{"formula": "Si dangling bond with two Si and one O back bonds near the Si(001)/SiO2 interface", "case": "1.2 Å into the Si from interface 1, total charge 0, reaction: Si-F + H2O → Si-OH + HF", "xc": "HSE06 + transition-state theory with a kT/h prefactor", "remark": "one path at one site in one model; an end point may not be fully relaxed; not checked against measurements", "log10 of the zero-point-corrected forward rate per second (at 125 °C)": -5.9, "log10 of the zero-point-corrected forward rate per second (at 400 °C)": 2.0, "log10 of the zero-point-corrected reverse rate per second (at 125 °C)": -0.1, "log10 of the zero-point-corrected reverse rate per second (at 400 °C)": 5.5}